Calculated properties

- Hg2SeTe (R3m), Zn substituting for Hg (next to 1 Se and 3 Te), 1 in 14: r2SCAN+rVV10 (remark: doubtful: it includes the strain energy of another functional's geometry) substitution energy -0.93 eV